DFT results

NiZrO3 in R-3, no. 148, on the lattice of NiTiO3 by hybrid DFT (HSE06) → computed band-gap energy 4.22 eV
Al8N2P4SbAs in Fmm2, +4.5% uniaxial strain along [001], other dimensions held by hybrid DFT (HSE06) → computed band-gap energy 0.43 eV
HgBr in I4/mmm, no. 139 by GW (G0W0@HSE06) → computed band-gap energy 3.97 eV
SnSiO4 in Cmmm by MGGAC → computed band-gap energy 3.67 eV